Computed values

crystal & space group & system & functional & result \\
\hline
trigonal Ba3TiSn2O9 & P-3m1 & - & r²SCAN & square root of the per-axis mean-square displacement (MSD) of Ba at 298 K 0.072 angstrom; square root of the per-axis mean-square displacement (MSD) of Ti at 298 K 0.061 angstrom; square root of the per-axis mean-square displacement (MSD) of Sn at 298 K 0.050 angstrom; square root of the per-axis mean-square displacement (MSD) of O at 298 K 0.081 angstrom \\
AgGa5Se8 & P-42m & at 600 K & r²SCAN+rVV10 & phonon thermal conductivity along the a axis 1.8 W/(m K); κ_L,b 1.8 W/(m K); lattice thermal conductivity κ_l in the c direction 0.52 W/(m K) \\